First-principles data

crystal; space group; system; functional; remark; result
MnFe2Si; Fm-3m; +1.5% uniaxial strain along [001], other dimensions held; HSE06 hybrid DFT; "doubtful; without LO-TO splitting"; top zone-centre optical mode 480 cm^-1
CuAl intermetallic; Pmma; fixed AgAl cell; GGA-PBEsol; -; "mean density of states in a window of roughly ±0.4 eV centred on EF 0.292 states/eV per atom; largest normal-mode wavenumber at the simulation cell's Brillouin-zone center 188.3 cm^-1"
Ag2GeTe2S; Cmc2_1; P = 2 GPa; HSE06 hybrid DFT; -; calculated minimum direct band gap 1.016 eV
SrSbNO2; Ima2; -; r2SCAN meta-GGA; -; minimum optical phonon frequency ω_min at the Γ point (imaginary modes negative) -43.17 cm^-1
Y3IrPd2Al3; P-62m; -; GGA-PBEsol; -; ρ(300 K) 38.4 μΩ·cm
Fr4Br3I; Cmmm; -; LC-ωPBE; -; calculated band gap 9.47 eV
ordered Zr0.75Ti0.25O2; P-43m; (001) in-plane biaxial strain of +1.6%; GGA-PBEsol; -; calculated minimum direct band gap 3.391 eV
ZrIr2Ga; I4/mmm; -; vdW-DF; -; calculated band gap 0.00 eV
NaNbSe3; R-3; -; SOGGA11; -; minimum optical phonon frequency ω_min at the Γ point (imaginary modes negative) -27.77 cm^-1
As3P; P-3m1; -; r²SCAN+D3(BJ); -; "mean density of states in a window of roughly ±0.4 eV centred on EF 0.126 states/eV per atom; largest normal-mode wavenumber at the simulation cell's Brillouin-zone center 381.9 cm^-1; ΔE_mix vs. P-3m1 P and P-3m1 As 17.24 meV per atom"
C2F6O3; P-1; P = 6 GPa; r²SCAN+D3(BJ); -; minimum optical phonon frequency ω_min at the Γ point (imaginary modes negative) 62.01 cm^-1
Y2Zn4Al3Ga; C222; -; r2SCAN meta-GGA; -; ΔHf -0.48 eV per atom
V2Sn intermetallic; I4/mmm; (100) in-plane biaxial strain of -1%; r2SCAN meta-GGA; -; "lattice parameter c 8.790 angstrom; density 7.870 g/cm³; average nearest-neighbor distance ⟨dNN⟩ 2.637 angstrom; d_min(Sn–first shell) 2.770 angstrom; maximum distance from Sn to its first-shell neighbors 2.817 angstrom; perpendicular strain ε⊥ along the (100) normal 1.050 %"
beryllium gold gallium selenide (Be2AuGaSe4); I-42m; -; HSE06 hybrid DFT; -; calculated band gap 2.12 eV
LaY2NC2; P-3m1; (0001) in-plane biaxial strain of +1%; AM05; -; "mean density of states in a window of roughly ±0.2 eV centred on EF 1.069 states/eV per atom; ΔE vs. the undeformed cell 2.504 meV per atom; average of the two in-plane principal stresses (tension taken as positive) 2.182 GPa"
ordered GeS1.75Te0.25; Pm; -; vdW-DF3-opt1; -; average volume per atom 20.8 Å³ per atom
CrFeIr2 intermetallic; I-4m2; -; HSE06 hybrid DFT; -; ΔHf -0.01 eV per atom
Li2SiTe3; Cc; -; r²SCAN+D3(BJ)-ATM; -; "average high-frequency dielectric constant 5.972; polarization-averaged long-wavelength refractive index 2.444"
MgLa2SiO6; I4/m; (001) in-plane biaxial strain of +2.4%; r2SCAN meta-GGA; -; "minimum optical phonon frequency ω_min at the Γ point (imaginary modes negative) -86.66 cm^-1; average high-frequency dielectric constant 4.360; polarization-averaged long-wavelength refractive index 2.088; birefringence (ne − no) 0.019"
Cd2PCl2; C2/m; -; HSE06 hybrid DFT; -; calculated minimum direct band gap 3.229 eV
Sb3GaAlN5; R3m; -; SCAN+rVV10; -; calculated band gap 0.00 eV
Cr4Ru intermetallic; I4/m; (001) in-plane biaxial strain of -2%; GGA-PBEsol; -; "mean density of states in a window of roughly ±0.2 eV centred on EF 1.124 states/eV per atom; ΔE vs. the undeformed cell 15.45 meV per atom; average of the two in-plane principal stresses (tension taken as positive) -10.75 GPa"
RuRh2Pt intermetallic; I4/mmm; -; MACE-MPA-0 (machine-learned potential); without LO-TO splitting; top zone-centre optical mode 176 cm^-1
lithium rhodium antimonide (Li2RhSb); F-43m; -; HSEsol; -; "mean density of states in a window of roughly ±0.2 eV centred on EF 0.353 states/eV per atom; ⟨vF⟩ 8.834 10⁵ m/s"